Q: What does r2SCAN+U give for orthorhombic LuFeO3 [Pnma]?
A: The magnetic moment is 0.00 μB per atom.
Measurements on LuFeO3 (Pnma) find a saturation moment per atom of 0.0108 μB (orthoferrite, in a saturating field, weak ferromagnetic moment of canted antiferromagnet).